DFT results

Within vdW-DF-cx, a Pt_Y (q = 0) center in Pt2YSrP2 (P-3m1) (supercell size: 24 atoms, reference: pure elements) (remark: doubtful: it includes the strain energy of another functional's geometry) is found to have a formation enthalpy of 4.84 eV.